Computed values

Mn3Se4 in P6_3/m, #176 by PBEsol+DMFT => computed E_g 0.0 eV
Pb4Ni3Pt2 in P3m1, #156, external pressure of 3 GPa by DFT-LDA => computed E_g 0.0 eV
RuO4 (ruthenium tetroxide) in C2/c, #15, +2% biaxial strain parallel to (001) by GW (G₀W₀@r²SCAN) => computed E_g 4.9 eV
Ta2NbZrGe2 in P4mm, #99 by HSE => computed E_g 0.0 eV
Ga4P3As in R3m, #160 by DD-RSH-CAM => computed E_g 2.2 eV [experiment: GaP0.75As0.25 (alloy, F-43m): band gap 2.12 eV (300 K, indirect, single-crystal epitaxial film, optical measurement)]
TaHf2TiSi4 in Pmmm, #47, [100] axis strained uniaxially by +1.5% by r²SCAN+rVV10 => computed E_g 0.0 eV
InCu3 in Pmmn, #59 by HSE => computed E_g 0.0 eV
InHg2CuS4 in Cm, #8, biaxially strained by -3.6% in the (100) plane, cell otherwise fixed by HSE => computed E_g 0.8 eV